Simulation summary

1. orthorhombic MgMnS₂(001) (Pmn2₁): r2SCAN+rVV10 surface formation energy 0.53 J/m²
2. cubic CuFe₄AlS₈ (F4̄3m), double counting: fixed, bands: r2scan, kelvin: 600, wavelength: 5000: r2SCAN+DMFT at 600 K with no U on the anions and a fixed double counting calculated paramagnetic-state gap in the dynamical mean-field theory calculation of optical properties 0.0 eV, reflectance at a wavelength of 5000 nm from dynamical mean-field theory 70 %, solar absorptance α_s of a planar surface (DMFT) 61 %
3. triclinic Al₆WO₁₂ (P1̄), temperature: 300: r2SCAN maximum directional lattice thermal conductivity at 300 K from the Boltzmann transport equation with r2SCAN 12.61 W/(m·K), isotope-pure κ_ph at T = 300 K, averaged over directions (BTE, r2SCAN) 8.95 W/(m·K), four-phonon (4ph) share of scattering among the phonons responsible for heat transport at 300 K from the Peierls–Boltzmann equation in r2SCAN 3.6 %, phonon mean free path at 50% cumulative lattice thermal conductivity at 300 K (BTE, r2SCAN) 54.7 nm, r2SCAN phonon thermal conductivity in the a direction at 300 K from Boltzmann transport theory 8.17 W/(m·K), lattice thermal cond. κ_latt ∥ b (T = 300 K, r2SCAN, Boltzmann eq.) 12.60 W/(m·K)
4. RuSi (Pnma): r2SCAN bulk modulus K 238 GPa
5. orthorhombic Pa₃C(010) (Immm): r2SCAN+rVV10 work function 3.29 eV
6. orthorhombic Pd₄SnAs (Pnma): r2SCAN G 36 GPa, elastic modulus 101 GPa
7. trigonal Zn₄GeO₆ (P3): r2SCAN bulk modulus K 88 GPa
8. orthorhombic potassium cadmium trichloride (Pnma): HSE06 calculated E_g^dir 4.03 eV
9. trigonal Hf₇Ge₂N₁₀(0001) (P3̄m1): r2SCAN work function 4.76 eV
10. K3CuIn4Se8 (P21): r2SCAN+rVV10 bulk modulus K 23 GPa
11. monoclinic bismuth pyrotitanate (Cc): r2SCAN ρ_calc 7.28 g/cm3, formation energy ΔE_cp relative to the most competing phases 18 meV atom⁻¹, E_coh 5.49 eV/atom
12. YTiSbO6 (P312): r2SCAN (remark: without LO-TO splitting) highest optical phonon frequency at Γ 690 1/cm